27R-silicon carbide, +1.5% uniaxial strain along [1-100] by PBE -> average Poisson strain -0.202 %
YGdO3 in P3m1, -2% uniaxial strain along [1-100] by PBEsol -> average Poisson strain 0.928 %
hexagonal La<sub>4</sub>MgOS<sub>6</sub> in P6<sub>3</sub>mc, +2% uniaxial strain along [0001] by PBE -> average Poisson strain -0.493 %
tetragonal LiCu<sub>2</sub>P<sub>2</sub> in I4/mmm, +2.4% uniaxial strain along [001] by PBE (remark: doubtful) -> average Poisson strain -0.884 %